First-principles data

compound  system  method  remark  result
TiO2 in the rutile structure  (111) film clamped to the lattice of RhO2, space group C2/m, the ideal rutile cell's axes a ≤ b, single domain at 0 K and fixed strain  DFT-PBEsol  the same calculation in r2SCAN+rVV10 missed its lab check; a very soft mode makes the permittivity uncertain normal to the film; its symmetry isn't settled; undoped rutile TiO2 comes out much too soft  lower bound on the mean static permittivity 260; lower bound on the static permittivity normal to the film 350; total (electronic + ionic) dielectric constant along a 139; total (electronic + ionic) dielectric constant along b 139; lower bound on the static permittivity along c 520
perovskite SrTiO3 with 1 Mg for Ti and 1 O vacancy in 8 formula units  lowest arrangement found, stress-free, space group P1, pseudocubic axes a ≤ b ≤ c, single domain at 0 K and fixed strain  r²SCAN+rVV10 with PBEsol's Born charges and ε∞  this method missed its lab check; a very soft mode makes the permittivity uncertain along one axis; functionals disagree over twofold along one direction; the cell is polar, so this may be a frozen ferroelectric's response; its symmetry isn't settled; omits the quantum motion that keeps real SrTiO3 non-polar  lower bound on the mean static permittivity 240; total (electronic + ionic) dielectric constant along a 192; total (electronic + ionic) dielectric constant along b 225; lower bound on the static permittivity along c 340
perovskite SrTiO3 with 1 Bi_Sr and 1 Li_Sr substitutions in 8 formula units  lowest arrangement found, stress-free, space group Pmm2, pseudocubic axes a ≤ b ≤ c, single domain at 0 K and fixed strain  DFT (LDA)  the same calculation in r2SCAN+rVV10 missed its lab check; the cell is polar, so this may be a frozen ferroelectric's response; its symmetry isn't settled; omits the quantum motion that keeps real SrTiO3 non-polar  lower bound on the mean static permittivity 110; lower bound on the static permittivity along a 170; total (electronic + ionic) dielectric constant along b 114; total (ionic + electronic) dielectric constant in the c direction 57.8
anatase polymorph of TiO2 with substitution of 1 Ti by Y and 1 O by Cl in every 16 formula units  lowest arrangement found, stress-free, space group Pm, the ideal anatase cell's axes a ≤ b, single domain at 0 K and fixed strain  DFT (LDA)  the same calculation in r2SCAN+rVV10 missed its lab check; a very soft mode makes the permittivity uncertain along one axis; the cell is polar, so this may be a frozen ferroelectric's response; its symmetry isn't settled; one mode may be slightly unstable  lower bound on the mean static permittivity 47; total (electronic + ionic) dielectric constant along a 45.4; lower bound on the static permittivity along b 69; total (ionic + electronic) dielectric constant in the c direction 26.6